Simulation summary

We ran DFT-r2SCAN on monoclinic Sc6GeTe2Se3 (space group C2/m, #12) and found that its ⟨q_Bader⟩(Sc) is 1.57 e, its ⟨q_Bader⟩(Ge) is -2.07 e, its ⟨q_Bader⟩(Te) is -1.37 e and its ⟨q_Bader⟩(Se) is -1.54 e.